* BCoMn [Fmmm]: r2SCAN volume 9 Å³/atom
* Pd3Ge [I4/mcm]: r2SCAN volume 15 Å³/atom
* chalcopyrite Ga0.5Al0.5N: HSE06+D3 volume 11 Å³/atom
* LaO6SbZr [P312]: r2SCAN volume 15 Å³/atom